First-principles data

## La4B2N5 (C2/m, monoclinic), neutral N interstitial (N_i), supercell size: 33 atoms
PBEsol results
max. displacement of host atoms: 0.630 Å

## Cs4Au2AsBi (Amm2, orthorhombic)
r2SCAN results
unit-cell parameter a: 7.144 Å
lattice constant b: 11.55 Å
c lattice constant: 7.903 Å